{"formula": "the aqueous cleavage of the Ti-O bond of Ti(OSiH3)2(OH)-OSiH3 (a cluster model of a silicate of Ti) by H3PO4", "case": "3 further explicit waters, etchant at 1 mol/L, a path on which the metal first binds the new group", "xc": "LC-ωPBE-D3(BJ)/SMD//B3LYP-D4", "remark": "this method missed its lab check; the change with temperature is unreliable; rough, as its top isn't a saddle; the metal has fewer neighbors than in many solids, so may react far more easily than its film; the metal may hold too few waters; ωB97M-V's barriers on metals are below measured ones; forms with a further bridge, which can be much lower, were left out", "base-10 logarithm of the per-bond Eyring rate in s⁻¹ at 80 °C and an etchant concentration of 1 mol L⁻¹": 6.4, "base-10 logarithm of the per-bond Eyring rate in s⁻¹ at 160 °C and an etchant concentration of 1 mol L⁻¹": 5.9}
{"formula": "gas-phase dissociation CrO2(OH)(OtBu) → CrO2(OH) + OtBu", "xc": "PBE0-D3(BJ)//ωB97X-D3(BJ)", "remark": "not checked against measurements; the double hybrid and the other functionals disagree", "bond dissociation energy at 0 K [eV]": 3.01}
{"formula": "α-quartz GeO2", "sg": "P3121", "case": "vacancy of O, net spin 1 μB at charge +1 and 0 μB at charge 0, in a metastable form at charge 0", "xc": "DD-r2SCAN", "remark": "one charge is never the lowest (negative U)", "(0/+1) donor level above the valence band [eV]": 5.05, "(0/+1) donor level below the conduction band [eV]": 2.78}
{"formula": "CTi", "sg": "Fm3̄m", "case": "Pd_C center, element-rich limits at μi = μi(pure element) or where a vacancy formation energy reaches zero, other compounds neglected", "xc": "r²SCAN", "remark": "not checked against measurements", "solution energy of Pd under Ti-rich conditions, relative to bulk Pd [eV]": 3.67, "solution energy of Pd under C-rich conditions, relative to bulk Pd [eV]": 4.47}